Simulation summary

[DFT-r2SCAN] diffusion of the interstitial H along the coincidence interface of RuAl(110) with Ti-terminated TiN(111), lattices matched 13:21 by surface cells, in-plane rotation 11.3°, TiN lattice strained to fit by 1.7% and -1.2% (remark: this method missed its lab check; an idealized interface): Em along [001] = 0.72 eV, Em along [11̄0] = 0.72 eV, lowest activation energy for migration along the boundary minus that in the bulk = 0.53 eV, migration barrier in the easiest direction minus the bulk's, plus the segregation energy = -0.10 eV
[RPBE on r2SCAN geometries] TiSi₂ (titanium disilicide) (Cmcm, No. 63), Rh diffusion via vacancies, substituting for Si, with an Si vacancy partner, cell setting a < c < b (remark: not checked against measurements; activation energies built on it missed their lab check): activation energy for migration within the (010) plane = 1.12 eV, upper limit on the migration energy for diffusion in all three dimensions = 2.35 eV, maximum saddle-point energy of the dopant-moving jumps, with the lowest dopant–vacancy pair as zero = 1.12 eV